Calculated properties

Crystal	Symmetry	Case	Method	Atomic volume [A^3/atom]
NiZrF6	Fm-3m	-0.75% biaxial strain in the (001) plane	DFT-r2SCAN	15.8